Calculated properties

- calcium osmium sulfide (CaOsS<sub>3</sub>) [Pm-3m]: BLYP N(E) within ~0.2 eV of E<sub>F</sub> 0.880 states/eV per atom, spin polarisation near the Fermi level 9.76 %, highest spin moment of any atom 1.153 μ_B, total energy with respect to the I4/mcm structure 305.2 meV/atom
- Ti-Mo compound TiMo [Cmmm]: r2SCAN N(E) within ~0.2 eV of E<sub>F</sub> 1.091 states/eV per atom, average band velocity magnitude at E<sub>F</sub> 4.780 10⁵ m/s
- TaTiC2 [P-6m2]: WC N(E) within ~0.2 eV of E<sub>F</sub> 0.303 states/eV per atom, average band velocity magnitude at E<sub>F</sub> 5.831 10⁵ m/s
- Co-Ag compound Co<sub>3</sub>Ag [Imm2], under +3% shear between [001] and [010]: PBEsol N(E) within ~0.2 eV of E<sub>F</sub> 0.892 states/eV per atom, spin polarisation near the Fermi level -63.22 %, highest spin moment of any atom 1.694 μ_B, elastic strain energy 1.154 meV/atom, shear stress σ<sub>s</sub> 1.023 GPa
- Cl<sub>3</sub>N<sub>3</sub>Ni<sub>2</sub>Sc<sub>2</sub> [P-6m2]: r2SCAN (remark: doubtful) N(E) within ~0.2 eV of E<sub>F</sub> 0.216 states/eV per atom, spin polarisation near the Fermi level -10.57 %
- NbScSe<sub>2</sub>Te<sub>2</sub> [P-6m2]: PBE+D3(BJ) N(E) within ~0.2 eV of E<sub>F</sub> 0.965 states/eV per atom
- ordered Hf<sub>0.25</sub>Zr<sub>0.75</sub>C [Pm-3m], -2.4% (110) biaxial strain: PBE N(E) within ~0.2 eV of E<sub>F</sub> 0.142 states/eV per atom
- ordered Hf<sub>0.5</sub>Ti<sub>0.5</sub>N [P-6m2], -1% (10-10) biaxial strain: PBEsol N(E) within ~0.2 eV of E<sub>F</sub> 0.638 states/eV per atom, spin polarisation near the Fermi level 11.39 %, highest spin moment of any atom 0.368 μ_B, mean in-plane stress σ<sub>∥</sub> (positive = tensile) -6.422 GPa